Calculated properties

H-terminated Si(110) (apart from the reaction site), band of the Sb-H stretch of SbH2 bonded to Si (2 modes per cell) at the reacting site after the step SbH3(g) → SbH2* + H* (at two bonded surface atoms (bare Si and bare Si)), slab model with a cell area of 1.3 nm² / GGA-PBEsol (remark: the product may have lower forms) / intensity-weighted ⟨ν̃_harm⟩ 1863 cm^-1
NH₂-functionalized (101) face of α-cristobalite SiO₂ (4.9 groups/nm²), band of the wag of CH2 bonded to C and N (mixed with the umbrella of CH3 bonded to C; 3 modes per cell) at the reacting site after the step N-H* + Hf(NEtMe)4 → N-Hf(NEtMe)3* + HNEtMe, slab model with a cell area of 1.6 nm² / r2SCAN+rVV10 (remark: such values missed their lab check in r2SCAN+rVV10; one of several forms of this termination; the product may have lower forms) / intensity-weighted ⟨ν̃_harm⟩ 1364 cm^-1 / harmonic wavenumber ν̃ of the deuterated analogue (D instead of H) 1032 cm^-1